Calculated properties

compound	symmetry	system	functional	result
Ni3Au3Ga2	Pmmm	-	r²SCAN	Debye temperature from elastic wave velocities 249.8 K
BiSn2Pd6Ni3	P3m1	-	HSE06	V/N 15.3 Å^3/atom
CuRbF6	R-3m	constrained to the RbAgF6 lattice	r²SCAN	calculated E_gap 0.86 eV
InGaAl5P7	R3m	-	PET-OMat-S (machine-learned potential)	E_form -0.53 eV atom⁻¹